Within r2SCAN (VASP), Si_Ag at the (111) intrinsic stacking fault in Ag (#225) (remark: not checked against measurements) is found to have a segregation energy (on the site nearest the fault plane, negative if bound) of -0.035 eV.

Substitutional Ni solute on the Pt site at a coherent (111) twin boundary in Pt (#225) was studied in RPBE on r2SCAN geometries (remark: not checked against measurements), where its segregation energy (on the site nearest the fault plane, negative if bound) equals 0.038 eV and its segregation energy (on the lowest site near the fault, negative if bound) equals -0.014 eV.

Within PBEsol on r2SCAN geometries, Ir replacing Ru at the I$_{2}$ fault, (0001) plane, in Ru (#194) (remark: not checked against measurements) is found to have a segregation energy (on the site nearest the fault plane, negative if bound) of -0.106 eV.

Substitutional Al solute on the Cd site at a coherent (111) twin boundary in CdTe (#216) (a rotation twin, charge +1) was studied in HSE06 on r2SCAN geometries (remark: not checked against measurements), where its segregation energy (on the site nearest the fault plane, negative if bound, from the side of the polar fault on which the guest's energy is lower) equals 0.014 eV and its segregation energy (on the lowest site near the fault, negative if bound, from the side of the polar fault on which the guest's energy is lower) equals -0.003 eV.

Sb on W's site at the top of the slip by 1/2[1-11] on (110) in W (Im-3m) was studied in r²SCAN (remark: not checked against measurements), where its segregation energy (on the site nearest the fault plane, negative if bound) equals -1.148 eV and its change in the fault energy per 1% of sites (estimated for a dilute random solution) equals -48.3 mJ/m².

S on Cu's site at the intrinsic stacking fault on (111) in Cu (Fm-3m) was studied in RPBE on r2SCAN geometries (remark: not checked against measurements), where its segregation energy (on the site nearest the fault plane, negative if bound) equals -0.112 eV.

Te_Ge at the (111) intrinsic stacking fault in Ge (#227) (charge 0) was studied in r2SCAN (VASP) (remark: not checked against measurements; the reference site may not be converged; the charge may not stay on the guest; a lower structure may be missing), where its segregation energy (on the site nearest the fault plane, negative if bound) equals -0.376 eV and its change in the fault energy per 1% of sites (estimated for a dilute random solution) equals -14.7 mJ/m².

S substituting for P at the (110) antiphase boundary in InP (#216) (after sliding sideways from the ideal structure, charge +1) was studied in HSE06 on r2SCAN geometries (remark: not checked against measurements), where its segregation energy (on the site nearest the fault plane, negative if bound) equals 0.591 eV and its segregation energy (on the lowest site near the fault, negative if bound) equals -0.060 eV.

Tin at a substitutional gallium site at the extrinsic stacking fault on the (111) plane in AsGa (#216) (charge +1) was studied in HSE06 on r2SCAN geometries (VASP) (remark: not checked against measurements; uncertain by about 0.005 eV from the potential step across the fault), where its segregation energy (on the site nearest the fault plane, negative if bound, from the side of the polar fault on which the guest's energy is lower) equals -0.011 eV and its segregation energy (on the lowest site near the fault, negative if bound, from the side of the polar fault on which the guest's energy is lower) equals -0.026 eV.

Substitutional Hf solute on the C site at a coherent (111) twin boundary in C (#227) (charge 0) was studied in r²SCAN (remark: not checked against measurements), where its segregation energy (on the site nearest the fault plane, negative if bound) equals -0.304 eV, its segregation energy (on the lowest site near the fault, negative if bound) equals -0.674 eV and its change in the fault energy per 1% of sites (estimated for a dilute random solution) equals -13.3 mJ/m².

Sc substituting for Ga at the (110) antiphase boundary in GaP (#216) (after sliding sideways from the ideal structure, charge 0) was studied in r2SCAN (VASP) (remark: not checked against measurements; the reference site may not be converged), where its segregation energy (on the site nearest the fault plane, negative if bound) equals 0.789 eV and its segregation energy (on the lowest site near the fault, negative if bound) equals -0.173 eV.

Interstitial Li at the coherent twin boundary on (111) in ZnSe (F-43m) (a rotation twin, charge +1) was studied in PBEsol on r2SCAN geometries (remark: not checked against measurements), where its segregation energy (on the lowest site in the fault, negative if bound, from the side of the polar fault on which the guest's energy is lower) equals -0.001 eV and its segregation energy (on the lowest site near the fault, negative if bound, from the side of the polar fault on which the guest's energy is lower) equals -0.003 eV.

P in place of one Rh atom 0.5 Å below the Si-terminated MnP-type RhSi(011) surface (axes b < a < c, P relaxes off the site) was studied in BEEF-vdW on rescaled rev-vdW-DF2 geometries (remark: the same calculation in rev-vdW-DF2 missed its lab check on pure metals; reference state: a whole plane shifted sideways, so it may depend on the slab's size), where its segregation energy (from the like site 3.3 Å deep, negative if this site is favored) equals -1.29 eV.

Within PBEsol on r2SCAN geometries, B on In's site at the inversion domain boundary of the type IDB* on (10-10) in InN (P63mc) (charge 0) (remark: not checked against measurements) is found to have a segregation energy (on the site nearest the fault plane, negative if bound) of -0.181 eV.

Within RPBE on rescaled rev-vdW-DF2 geometries, the Sc-terminated ScSi(010) slab with one B atom substituted for Sc in its uppermost atomic plane (axes c < a < b, B relaxes off the site) (remark: the same calculation in rev-vdW-DF2 missed its lab check on pure metals; reference state: run without spin, though it may be magnetic) is found to have a segregation energy (from the like site 4.8 Å deep, negative if this site is favored) of -0.74 eV.

Within HSE06 on r2SCAN geometries (VASP), B on C's site at the single Shockley stacking fault (3,1) on (0001) in SiC (P63mc) (4H polytype, Zhdanov numbers counted towards the Si face, charge -1) (remark: not checked against measurements; uncertain by about 0.005 eV from the potential step across the fault) is found to have a segregation energy (on the site nearest the fault plane, negative if bound, from the bulk's cubic site, from the side of the polar fault on which the guest's energy is lower) of -0.057 eV.